DFT results

Calculations on C<sub>10</sub>H<sub>8</sub>Cl<sub>2</sub>MnN<sub>2</sub> (Pban, no. 50) with r2SCAN+rVV10 yield a C<sub>11</sub> of 159 GPa, a C<sub>12</sub> of 7.6 GPa, a C<sub>13</sub> of 12.1 GPa, a C<sub>22</sub> of 36.0 GPa, a C<sub>23</sub> of 9.7 GPa and a C<sub>33</sub> of 34.1 GPa. Calculations on FePtRh<sub>2</sub> (Pmm2, no. 25) with r2SCAN meta-GGA yield an absolute value of the spin moment μ<sub>S</sub> at the Fe site (SOC included) of 3.35 μB, an absolute value of the spin moment μ<sub>S</sub> at the Pt site (SOC included) of 0.25 μB and a net spin moment with SOC of 4.03 μB per formula unit. With r2SCAN meta-GGA, we obtain for CoP<sub>2</sub>Zr<sub>6</sub> (P-62m, no. 189) a maximum ρλ over the transport axes of 25.4 ×10⁻¹⁶ Ω m². With r2SCAN meta-GGA, we obtain for F<sub>8</sub>HgLiMg<sub>2</sub> (Cmmm, no. 65) a separation of the two highest valence bands in the VBM spin channel of 0.19 eV. With r2SCAN meta-GGA, we obtain for BiPdF6 (Fm-3m) a Pd magnetic moment of 0.76 μB. With r2SCAN meta-GGA, we obtain for PtSi<sub>2</sub> (Pnnm, no. 58) a C<sub>11</sub> of 334 GPa, a C<sub>12</sub> of 130 GPa, a C<sub>13</sub> of 123 GPa, a C<sub>22</sub> of 323 GPa, a C<sub>23</sub> of 82.3 GPa and a C<sub>33</sub> of 194 GPa. Calculations on Cl<sub>3</sub>GaTl<sub>2</sub> (Immm, no. 71) with r2SCAN+rVV10 yield an average atomic basin volume of thallium from Bader analysis of 31.5 Å³, an average atomic basin volume of gallium from Bader analysis of 24.3 Å³ and an average atomic basin volume of chlorine from Bader analysis of 31.6 Å³. Calculations on F<sub>2</sub>TlV (R-3m, no. 166) with r2SCAN+U+rVV10 yield a per-atom electron population of the occupied Tl(6s) states of 1.6, an occupied Tl 6s band centre relative to E<sub>F</sub> of -5.91 eV, a per-atom electron population of the occupied Tl(6p) states of 1.4, an occupied Tl 6p band centre relative to E<sub>F</sub> of -2.88 eV, a per-atom electron population of the occupied V(3d) states of 3.4 and an occupied V 3d band centre relative to E<sub>F</sub> of -2.70 eV.